DFT results

clean Ru(0001) surface versus an a-Ta2O5 surface with 4.7 OH groups per nm², initial uptake of (2,4-dimethylpentadienyl)(ethylcyclopentadienyl)ruthenium with no inhibitor, precursor at 10 Pa by transition-state theory on rev-vdW-DF2//r2SCAN+rVV10 (no better than guessing on published processes) (remark: this method missed its lab check on sticking probabilities; first steps on ideal surfaces, not a film's selectivity; one patch of a glass that a learned potential made; the slab has a lower form; this approach missed its lab check on selectivity; uptake on Ru(0001) may be too high; uptake on Ta2O5 may be too low) -> log10[uptake rate on Ru(0001) / uptake rate on Ta2O5] at 250 °C 9.3, log10[uptake rate on Ru(0001) / uptake rate on Ta2O5] at 350 °C 7.6